Calculated properties

Formula, Space group, System, Theory, Remark, Result
BiSbTe₃, #10, "interstitial Cl (Clᵢ), alloy with ordered site occupancies", r2SCAN+rVV10 with HSE06 band edges, a lower state may be missing; this method missed its lab check, most positive stable charge 1 e; lowest stable charge state -1 e
Ga₇AlAs₈, #216, "Ti substitutional on Al (Ti(Al)), alloy with ordered site occupancies", DD-RSH-CAM, this method missed its lab check, most positive stable charge 1 e; lowest stable charge state -1 e
GaAlSb2, P-4m2, "Fe on Ga's site, an ordered alloy", HSE, this method missed its lab check, most positive stable charge 0.00 e; lowest stable charge state -1 e
rhombohedral BaTiO₃, -, Sc substitutional on Ba (Sc(Ba)), r2SCAN with HSE06 band edges, a further charge may be stable; this method missed its lab check, most positive stable charge 1 e; lowest stable charge state 0.00 e
Zn4SeS3, P-43m, "P on S's site, an ordered alloy", HSE, not checked against measurements, most positive stable charge 1 e; lowest stable charge state -1 e
orthorhombic SrBi₂Ta₂O₉, #36, Gd substitutional on Ta (Gd(Ta)), HSE, a further charge may be stable, most positive stable charge 0.00 e; lowest stable charge state -2 e
an adatom of Fe on free-standing monolayer 2H-MoTe2, -, -, dielectric-dependent range-separated hybrid r2SCAN, a charge is only barely stable, "stable charge state, max. 1 e; most negative stable charge state -1 e"
AlSb, -, Rh substitutional on Al (Rh(Al)), r2SCAN+rVV10 with HSE06 band edges, a charge may not be stable, most positive stable charge 2 e
α-Sb₂Te₃, -, Pb substitutional on Sb (Pb(Sb)), r2SCAN+rVV10 with HSE06 band edges, this method missed its lab check, most positive stable charge 0.00 e; lowest stable charge state -1 e
MgZnO2, Pmc21, "Sn on Zn's site, an ordered alloy", r2SCAN with HSE06 band edges, a further charge may be stable, most positive stable charge 2 e; lowest stable charge state 0.00 e
HfZrO₄, #4, "Gd substitutional on Hf (Gd(Hf)), alloy with ordered site occupancies", DD-RSH-CAM, this method missed its lab check, most positive stable charge 1 e; lowest stable charge state -1 e
As2Se3, C2/m, interstitial Au, HSE, a lower state may be missing; a charge may not be stable; this method missed its lab check, most positive stable charge 3 e